Crystal & System & Functional & Remark & Binding energy per atom relative to isolated adatoms (positive = bound) [eV] & Binding energy of one atom to the rest of the adsorbed cluster, relative to an isolated adatom (positive if bound) [eV] & E_3 + E_2 − EN (adsorbed clusters, N the total number of atoms) [eV] \\
\hline
m-HfO2(-111)-supported Ta_5 cluster (bare support) & putative global minimum, unreacted with the surface & r2SCAN+rVV10 & this method missed its lab check; rests on an intact structure that is metastable against reacting with the surface & 2.43 & 3.36 & 3.63 \\